Computed values

[Ir(OH)5(H2O)]⁻(aq), octahedral, doublet by B3LYP-D4/C-PCM with no outer waters -> d_min(Ir–OH) 1.993 Å, largest Ir–O(hydroxido) bond distance 2.003 Å, distance between iridium and the coordinated water oxygen 2.142 Å